- cubic Pb in Fm-3m, extrinsic stacking fault on (111): LDA on r2SCAN geometries (remark: not checked against measurements) fault energy 56.3 mJ/m²
- Si in Fd-3m, extrinsic stacking fault on (111): LDA on r2SCAN geometries (remark: not checked against measurements) fault energy 20.2 mJ/m²
- ZnO in P63mc, I2 stacking fault on (0001): HSE06 on r2SCAN geometries (remark: the same calculation in r2SCAN missed its lab check) fault energy 81.9 mJ/m²
- hexagonal BN in P6_3mc, I3 (T2) stacking fault on (0001): LDA on r2SCAN geometries (remark: not checked against measurements) fault energy -247 mJ/m²
- cubic AlN in F-43m, coherent twin boundary on (111), a rotation twin: r2SCAN (remark: not checked against measurements) fault energy -83.7 mJ/m², fault energy before relaxation -80.2 mJ/m²
- Mg in P63/mmc, I1 stacking fault on (0001): PBEsol on r2SCAN geometries (remark: not checked against measurements) fault energy 18.1 mJ/m²
- Hf in P63/mmc, coherent twin boundary on (10-12): PBEsol on r2SCAN geometries (remark: not checked against measurements) fault energy 408 mJ/m²
- Ta in Im-3m, coherent twin boundary on (112), after sliding sideways from the ideal structure: PBEsol on r2SCAN geometries (remark: not checked against measurements) fault energy 271 mJ/m²